Computed values

Crystal; Symmetry; Theory; Remark; Minimum band offset relative to silicon (HSE06) [eV]; HSE06 electron injection barrier from silicon at the most stable face [eV]
Ho₅V₂O₁₂(11-2); C2/m; band alignment (HSE06, as a correction to r²SCAN+rVV10); "about 0.3 eV more on a face of like energy; the crystal distorts in a learned potential; 4f levels left out"; -0.31; -0.31